[DFT-PBEsol] Si(001)-2×1 with adsorbed H on all spectator sites, band of the rock of SiH3 bonded to Si (2 modes per cell) at the reacting site after the step Si2H6(g) → SiH3* + SiH3* (at the two atoms of one dimer (bare Si and bare Ge)), slab model with a cell area of 2.4 nm² (remark: not checked against measurements; the product may have lower forms): infrared intensity I⊥ (per cell, field perpendicular to the surface plane) = 1.1 km/mol